First-principles data

## Al5P3As2, (010) film, about 8 Å thick ({110} on the underlying cubic axes)
r2SCAN meta-GGA results
VBM depth below vacuum: 5.9 eV